First-principles data

Compound & Space group & Case & Theory & Calculated E_gap [eV] \\
\hline
GaIn3Te2Se2 & P3m1 & under uniaxial strain of +2% in the [1-100] direction & r2SCAN+D3(BJ) & 0.51 \\